YAG (YAG) (Ia-3d) (on the r2SCAN structure) was studied in LAK, where its theoretical direct gap Eg^dir equals 5.28 eV. Measurements on it find a band gap of 6.6 eV (garnet).
Within optB86b-vdW, marcasite-type RuP2 (Pnnm) is found to have an E_form of -0.64 eV atom⁻¹.